DFT results

Task: estimate the r2SCAN result for tetragonal Rb₄LiCu₃F₁₂ (No. 139).
Answer: largest spin moment within a sphere 1.07 μB

Q: What does r2SCAN give for tetragonal ZrFeP (No. 129)?
A: The largest spin moment within a sphere is 2.59 μB.

Q: What does r2SCAN give for hexagonal MnIrGe (No. 189)?
A: The largest spin moment within a sphere is 3.86 μB.

Q: What does r2SCAN+U give for triclinic Ag₄CoF₇ (No. 2)?
A: The largest spin moment within a sphere is 3.05 μB.